Zn4MgSr [P6/mmm]
functional: GGA-PBEsol
phonon-limited resistivity at 300 K: 11.4 μΩ cm

ordered Mg0.4Cd0.2Zn0.4Te [Imm2]
functional: GGA-PBEsol
bulk modulus: 42 GPa

Co4IrTa [F-43m]
functional: GGA-PBEsol
volume: 11.9 Å³/atom

Sn3Se4Te2 [P-3m1]
functional: r2SCAN+D3(BJ)
remark: doubtful: two programs disagree under rVV10
volume: 28.3 Å³/atom

Hf2O [P-3m1]
functional: GGA-PBEsol
elastic constant C13: 127.0 GPa
elastic constant C33: 328.6 GPa
elastic constant C44: 119.3 GPa
Poisson's ratio (Hill average): 0.260
longitudinal speed of sound in a polycrystal: 4.963 km/s
transverse speed of sound in a polycrystal: 2.826 km/s

PbAlRe [I4mm]
functional: DFT-LDA
formation energy: 0.38 eV/atom

ZrAuCsF6 [C2], at the lattice parameters of CsInZrF6
functional: GGA-PBEsol
mean distance to the nearest neighbour: 2.169 Å
mean distance from the Au site to its 6 nearest neighbours: 2.643 Å

PtRhWV [Pmmm]
functional: DFT-LDA
lowest optical phonon at the zone centre (negative if imaginary): 117.9 cm⁻¹

Ga6InP7 [R3m]
functional: HSE
volume: 21.1 Å³/atom

RuPSe [P21/c]
functional: GGA-PBEsol
lowest optical phonon at the zone centre (negative if imaginary): 133.3 cm⁻¹
mean lattice thermal conductivity at 300 K: 31.11 W/(m K)
mean lattice thermal conductivity at 300 K with a single isotope of each element: 33.79 W/(m K)

CdKCl2Br [P4/mmm]
functional: r²SCAN
highest zone-centre vibration of the computed cell: 280.4 cm⁻¹

ZrZnSi [P-6m2]
functional: r²SCAN
volume: 16.6 Å³/atom